hexagonal Al2 Pt1 Rh1 Ti2 (#187)
functional: DFT-HSE06
elastic constant C33: 256.3 GPa
elastic constant C44: 10.09 GPa
Poisson's ratio (Hill average): 0.407
longitudinal speed of sound in a polycrystal: 5.135 km/s
transverse speed of sound in a polycrystal: 2.035 km/s
elastic Debye temperature: 279.6 K

tetragonal Pd2 Ti3 (#139)
functional: DFT-PBEsol
elastic constant C33: 182.0 GPa
elastic constant C44: 82.89 GPa
Drude plasma energy (mean over directions): 3.714 eV
Drude plasma energy (in the basal plane): 4.102 eV
Drude plasma energy (along c): 2.780 eV
resistivity times mean free path, ρλ (mean over directions): 10.20 10⁻¹⁶ Ω m²

trigonal Hf1 N3 V1 Zr1 (#156)
functional: DFT-PBEsol
remark: not the ground state; doubtful
elastic constant C33: 449.6 GPa
elastic constant C44: 205.6 GPa
Drude plasma energy (mean over directions): 5.727 eV
Drude plasma energy (in the basal plane): 5.700 eV
Drude plasma energy (along c): 5.780 eV
resistivity times mean free path, ρλ (mean over directions): 8.424 10⁻¹⁶ Ω m²

Mg4RhAg (P4/mmm)
functional: DFT-PBEsol
elastic constant C33: 68.31 GPa
elastic constant C44: 63.00 GPa
Poisson's ratio (Hill average): 0.261
longitudinal speed of sound in a polycrystal: 4.898 km/s
transverse speed of sound in a polycrystal: 2.786 km/s
elastic Debye temperature: 353.3 K

tetragonal Al1 As4 Ga2 Y1 (#121)
functional: DFT-PBEsol
elastic constant C33: 83.63 GPa
elastic constant C44: 14.07 GPa
Poisson's ratio (Hill average): 0.391
longitudinal speed of sound in a polycrystal: 4.212 km/s
transverse speed of sound in a polycrystal: 1.784 km/s
elastic Debye temperature: 204.7 K

tetragonal Ge2 Ni2 Pd1 Rh1 (#99)
functional: DFT-PBEsol
elastic constant C33: 330.7 GPa
elastic constant C44: 64.81 GPa
Drude plasma energy (mean over directions): 3.679 eV
Drude plasma energy (in the basal plane): 3.836 eV
Drude plasma energy (along c): 3.344 eV
resistivity times mean free path, ρλ (mean over directions): 16.01 10⁻¹⁶ Ω m²

rhombohedral Ba2 Ge1 In3 (#166)
functional: DFT (LDA)
elastic constant C33: 72.41 GPa
elastic constant C44: 28.97 GPa
Poisson's ratio (Hill average): 0.231
longitudinal speed of sound in a polycrystal: 3.451 km/s
transverse speed of sound in a polycrystal: 2.041 km/s
elastic Debye temperature: 223.4 K

GaVO4 (I-4)
functional: DFT-PBEsol
elastic constant C33: 36.39 GPa
elastic constant C44: 3.03 GPa

trigonal C1 Hf1 N3 Nb3 (#156)
functional: DFT-PBEsol
elastic constant C33: 608.3 GPa
elastic constant C44: 140.4 GPa
Poisson's ratio (Hill average): 0.270
longitudinal speed of sound in a polycrystal: 7.434 km/s
transverse speed of sound in a polycrystal: 4.171 km/s
elastic Debye temperature: 625.2 K

rhombohedral Ge1 Ru4 Si3 (#146)
functional: DFT-PBEsol
elastic constant C33: 398.8 GPa
elastic constant C44: 96.35 GPa
Poisson's ratio (Hill average): 0.294
longitudinal speed of sound in a polycrystal: 6.394 km/s
transverse speed of sound in a polycrystal: 3.451 km/s
elastic Debye temperature: 485.4 K

TiTaCu2Ge4 (P4mm)
functional: DFT-PBEsol
elastic constant C33: 222.2 GPa
elastic constant C44: 103.3 GPa
Poisson's ratio (Hill average): 0.246
longitudinal speed of sound in a polycrystal: 5.418 km/s
transverse speed of sound in a polycrystal: 3.146 km/s
elastic Debye temperature: 424.6 K

tetragonal Ba1 Hf4 O12 Sr3 (#123)
functional: DFT-PBEsol
elastic constant C33: 369.2 GPa
elastic constant C44: 84.95 GPa
Poisson's ratio (Hill average): 0.249
longitudinal speed of sound in a polycrystal: 6.363 km/s
transverse speed of sound in a polycrystal: 3.679 km/s
elastic Debye temperature: 506.1 K